Simulation summary

Q: What does DFT (r2SCAN) give for substitutional P on the Si site at the coherent C54 TiSi$_2$(001)/O-terminated α-quartz SiO$_2$(0001) interface (substituting for Si 1.5 Å from the interface plane, one solute atom per 0.59 nm², matched at 1:1 surface cells, rotated by 0.1°, SiO2 strained by -2.9% and -3.4%, with a the shortest axis and c the longest) (remark: not checked against measurements; an idealized interface, with no sites tried inside the SiO2)?
A: The ΔE$_{seg}$ from a substitutional site in bulk TiSi$_2$ (negative = attractive) is -0.34 eV.

Q: What does DFT (PBEsol) give for Si substituting for Ti at the asymmetric 82° grain boundary (-1 3 -2)/(-1 0 1) in C54 TiSi2 (lowest arrangement found, 4.97 antisite atoms per nm², with a the shortest axis and c the longest) (remark: not checked against measurements)?
A: The mean energy of segregation per antisite defect from a substitutional lattice site in bulk TiSi$_2$ (negative if exothermic) is -1.55 eV.